First-principles data

Formula  Space group  System  Functional  Remark  E$_{form}$ [eV]
Nb3CN2  P-6m2  neutral N vacancy, 24-atom cell, from the pure elements  PET-OMAD-S (machine-learned potential)  -  3.71
LiRh$_2$Si$_2$  #127  neutral vacant silicon site, 30-atom supercell, elemental reference states  PBEsol  doubtful: it includes the strain energy of another functional's geometry  1.52
ordered GaSe$_{0.5}$S$_{0.5}$  #160  neutral sulfur interstitial, 52-atom supercell, elemental reference states  MACE-MPA-0+D3(BJ) (machine-learned potential)  -  0.58
WSiC$_2$  #156  neutral silicon on the tungsten site (site 1 of 2), 32-atom supercell, elemental reference states  rSCAN  doubtful: it includes the strain energy of another functional's geometry  -0.39